Simulation summary

Formula  Symmetry  System  Theory  Density [g/cm3]  Volumetric strain with respect to the ideal crystal with an equal number of sites (error bar of at least 0.5 percentage points) [%]
scandium trialuminide  Pm-3m  randomly distributed substitutional Re on Al sites, defect-to-lattice-site ratio 12.0:100, corresponding to 16% of the aluminum positions  DFT-PBEsol  5.06  -1.9